Hf<sub>2</sub>ZrSnO<sub>8</sub> [Cm] by optB88-vdW => mixing energy relative to HfZrO<sub>4</sub> and HfSnO<sub>4</sub> in the C2/m structure 3.192 meV/atom